Compound & Symmetry & Functional & Remark & Formation energy from the elements [eV atom⁻¹] \\
\hline
hexagonal LaIrZn & No. 187 & PET-OMAD-S (machine-learned potential) & - & -0.50 \\
trigonal Zn$_{6}$S$_{2}$Se$_{3}$Te & No. 156 & PBEsol & - & -0.64 \\
trigonal Ba$_{2}$SeH$_{2}$ & No. 164 & r²SCAN & - & -1.31 \\
tetragonal BaAg$_{2}$Pb$_{2}$ & No. 139 & optB86b-vdW & - & -0.27 \\
rhombohedral ordered MgAl$_{0.5}$In$_{1.5}$Se$_{4}$ & No. 166 & r²SCAN & - & -0.95 \\
orthorhombic ordered Mg$_{0.25}$Zn$_{0.75}$O & No. 65 & r²SCAN & - & -1.93 \\
Ba3SrGa4Si4 & P-6m2 & HSE06 & - & -0.48 \\
orthorhombic ordered HfBr$_{2.5}$Cl$_{0.5}$ & No. 38 & r²SCAN+D3(BJ) & - & -1.76 \\
tetragonal YLuZnIn & No. 139 & rVV10 & doubtful: it includes the strain energy of another functional's geometry & -0.40 \\
rhombohedral B$_{4}$N$_{2}$PAs & No. 160 & r²SCAN & - & -0.16 \\
monoclinic RuAl$_{7}$ & No. 10 & MACE-MPA-0 (machine-learned potential) & - & -0.17 \\
tetragonal ScCoNiB$_{2}$ & No. 119 & HSE06 & - & -0.50 \\